DFT results

Calculations on hole carriers in Sr3Si2B6O16 (No. 2) with r2SCAN with spin–orbit coupling (remark: The holes are so heavy that they may hop rather than move in bands, which the calculation assumes) yield a Seebeck coefficient α for a doping density of 1e+18/cm³ at 300 K of 762 μV K⁻¹, a Seebeck coefficient α for a doping density of 1e+19/cm³ at 300 K of 564 μV K⁻¹, a Seebeck coefficient α for a doping density of 1e+20/cm³ at 300 K of 366 μV K⁻¹ and a Seebeck coefficient α for a doping density of 1e+21/cm³ at 300 K of 174 μV K⁻¹.